Computed values

1. 2×1-reconstructed Si(001), otherwise H-terminated, reaction AsH3(g) → AsH2* + H* (dissociative adsorption) at the two atoms of one dimer (bare Si and bare Si), 2.36 nm² surface cell: transition-state theory on RPBE//r2SCAN+rVV10 (remark: r2SCAN+rVV10 missed its lab check on barriers) log rate (base 10, s⁻¹ per free site) with the gas at 1 Torr as the initial state, at 400 °C 1.0, log rate (base 10, s⁻¹ per free site) with the gas at 1 Torr as the initial state, at 600 °C 1.4, log rate (base 10, s⁻¹ per free site) with the gas at 1 Torr as the initial state, at 800 °C 1.7, log rate (base 10, s⁻¹ per free site) with the gas at 1 Torr as the initial state, at 1000 °C 1.9, log10 of the surface reaction rate constant in s⁻¹, starting from the adsorbed state, at 400 °C 9.7, log10 of the surface reaction rate constant in s⁻¹, starting from the adsorbed state, at 600 °C 10.4